DFT results

| crystal | symmetry | method | remark | maximum zone-center phonon frequency (no LO-TO splitting) [cm-1] |
|---|---|---|---|---|
| InY2Cl7 | Pnma | r2SCAN+rVV10 | has imaginary modes; without LO-TO splitting | 301 |
| GeSiTe3 | P-31m | r2SCAN+rVV10 | without LO-TO splitting | 472 |
| FeCsS2 | Immm | r2SCAN+rVV10 | without LO-TO splitting | 392 |
| Bi2SeS2 | Immm | r2SCAN+rVV10 | has imaginary modes; without LO-TO splitting | 215 |
| Rb6Si2O7 | P21/c | r²SCAN | without LO-TO splitting | 945 |
| BiAgSrBa | F-43m | r2SCAN+rVV10 | without LO-TO splitting | 101 |
| LaSrON | P4/mmm | r²SCAN | has imaginary modes; without LO-TO splitting | 292 |
| Li3Ba2NbN4 | C2/c | r²SCAN | without LO-TO splitting | 811 |
| NH4NaPO3F·H2O | Pc | r2SCAN+rVV10 | without LO-TO splitting | 3595 |
| CeB2C | R-3m | r²SCAN | without LO-TO splitting | 1356 |
| I-copper tungsten selenide | - | r2SCAN+rVV10 | without LO-TO splitting | 306 |
| Ba2(TeO2)(TeO3) | Pm | r²SCAN | without LO-TO splitting | 736 |
| potassium strontium orthovanadate (KSrVO4) | P212121 | r²SCAN | without LO-TO splitting | 907 |
| CaMg2TeO6 | R3 | r²SCAN | without LO-TO splitting | 717 |
| AgRhF7 | Pnma | r²SCAN | without LO-TO splitting | 714 |
| ZrTbSb | I4/mmm | r2SCAN+rVV10 | has imaginary modes; without LO-TO splitting | 218 |